a free-standing HfO$_{2}$ slab (parent phase: tetragonal P42/nmc, orientation: (110), cation layers: 6) (indexed on a 3.6 × 3.6 × 5.2 Å cell, with 2 × (O replaced by NH) on each face per 26 Å² cell) was studied in one-shot HSE06 on r²SCAN+rVV10 orbitals and geometries (remark: this method missed its lab check; it may have no barrier to the lower form; sensitive to the arrangement of H; only metastable; the k-mesh can miss a band edge), where its IP (bulk VBM, average of both sides) equals 7.26 eV.
Within r²SCAN+rVV10, a free-standing (011) film of 8 cation layers cut from polar orthorhombic (Pca21) ZrO2 (polar axis c, at -1.5% biaxial strain, bare, faces named by its polarization as cut) (remark: not checked against measurements; the film left that phase as it relaxed, and what it became depends on the search; the k-mesh can miss a band edge) is found to have an IP of the P+ surface of 6.08 eV, an ionisation energy at the polarisation's negative face of 6.08 eV, an electron affinity (positive polarization face) of 2.05 eV, a depth of the conduction band minimum below the vacuum level of the negative polar face of 2.05 eV and a theoretical bandgap energy (counting any surface states) of 4.0 eV.
a free-standing Hf$_{0.5}$Zr$_{0.5}$O$_{2}$ slab (parent phase: tetragonal P42/nmc, orientation: (110), cation layers: 6) (indexed on a 3.6 × 3.6 × 5.2 Å cell, Hf and Zr in alternate planes, at -3% biaxial strain, bare) was studied in one-shot HSE06 on r²SCAN+rVV10 orbitals and geometries (remark: not checked against measurements; it may have no barrier to the lower form; only metastable; the k-mesh can miss a band edge), where its two-surface average ionization energy (IE) equals 8.63 eV, its EA (average of both surfaces) equals 3.27 eV and its theoretical bandgap energy (counting any surface states) equals 5.4 eV.